Simulation summary

crystal; space group; case; theory; remark; result
NbMo3Se8; P-6m2; -; rev-vdW-DF2; -; electronic density of states near the Fermi level (within about 0.4 eV) 0.223 states/eV per atom
CaFe2S4; I4_1/amd; -; DFT (PBEsol); doubtful: the average over energy may be far from the value at the Fermi level itself, and can even change the other way; electronic density of states near the Fermi level (within about 0.4 eV) 0.777 states/eV per atom
TiV2NbO8; C2/m; +1% (010) biaxial strain; DFT (PBE); -; "electronic density of states near the Fermi level (within about 0.4 eV) 0.470 states/eV per atom; spin polarization near the Fermi level 90.45 %; largest single-site spin moment (m_max) 1.092 Bohr magnetons; strain-induced change in total energy 2.297 meV atom⁻¹; ⟨σ∥⟩ (tension positive) 3.400 GPa"
HfTi6N7; I4/mmm; +2% (001) biaxial strain; DFT-LDA; -; "electronic density of states near the Fermi level (within about 0.4 eV) 0.414 states/eV per atom; strain-induced change in total energy 16.00 meV atom⁻¹; ⟨σ∥⟩ (tension positive) 13.29 GPa"
W2Zr2SeTe7; Pm; on the lattice of W2Mo2SeTe7; rev-vdW-DF2; -; electronic density of states near the Fermi level (within about 0.4 eV) 0.719 states/eV per atom
NbW2MoS8; P3m1; -3% (0001) biaxial strain; r2SCAN meta-GGA; -; electronic density of states near the Fermi level (within about 0.4 eV) 0.185 states/eV per atom
spinel CuRh2Se4; -; -1.6% (001) biaxial strain; r2SCAN meta-GGA; -; "electronic density of states near the Fermi level (within about 0.4 eV) 0.441 states/eV per atom; strain-induced change in total energy 4.641 meV atom⁻¹; ⟨σ∥⟩ (tension positive) -2.339 GPa"
WSnSe4; Pmn2_1; under an applied pressure of 4 GPa; r2SCAN meta-GGA; -; electronic density of states near the Fermi level (within about 0.4 eV) 0.399 states/eV per atom
LiFeAs (lithium iron arsenide); P4/nmm; spin polarization neglected; DFT (PBE); -; "electronic density of states near the Fermi level (within about 0.4 eV) 0.633 states/eV per atom; ΔE relative to the FM-initialized calculation 4.15 meV per Fe atom"
CrTiNbN3; P-3m1; under uniaxial strain of +1.2% in the [0001] direction; RPBE; -; "electronic density of states near the Fermi level (within about 0.4 eV) 0.443 states/eV per atom; spin polarization near the Fermi level 1.82 %; largest single-site spin moment (m_max) 2.331 Bohr magnetons"
Ge5C7; P3m1; biaxially strained by -3% in the (0001) plane, cell otherwise fixed; r²SCAN+SOC; -; electronic density of states near the Fermi level (within about 0.4 eV) 0.138 states/eV per atom
W2Ti2SSe7; Pm; -; DFT-LDA; -; electronic density of states near the Fermi level (within about 0.4 eV) 0.304 states/eV per atom
NiMn2Se4; Fd-3m; under uniaxial strain of -0.75% in the [001] direction; DFT (PBE); doubtful; "electronic density of states near the Fermi level (within about 0.4 eV) 0.560 states/eV per atom; spin polarization near the Fermi level 20.33 %; largest single-site spin moment (m_max) 3.175 Bohr magnetons; strain-induced change in total energy 0.267 meV atom⁻¹; axial stress under uniaxial loading (tensile positive) -0.561 GPa"
Cu3S2Se; P-6m2; +2.4% uniaxial strain along [0001], other dimensions held; DFT (PBEsol); -; "electronic density of states near the Fermi level (within about 0.4 eV) 0.307 states/eV per atom; strain-induced change in total energy 3.750 meV atom⁻¹"
Ag2CoSn; Pm; spin polarization neglected; r²SCAN+rVV10; -; electronic density of states near the Fermi level (within about 0.4 eV) 0.715 states/eV per atom
Ta3NbTi2C6; C2; -; DFT (PBE); -; electronic density of states near the Fermi level (within about 0.4 eV) 0.315 states/eV per atom